compound	symmetry	system	method	calculated surface band gap [eV]
Ni₂Te₃O₈(001) slab	C2/c, no. 15	O-terminated, with Te beneath	r²SCAN+U	3.07